{"formula": "tetragonal (P42/nmc) HfO2:Gd,F with Gd at a cation-site fraction of 12.5% and F at an anion-site fraction of 6.25%", "case": "fully relaxed Hf28Gd4O60F4 supercell, one special quasi-random structure", "xc": "r²SCAN+rVV10", "remark": "the tetragonal cell is distorted, and is tetragonal only on average", "effective number of nearest neighbors of F": 3.0, "average first-shell bond length of F [Å]": 2.237}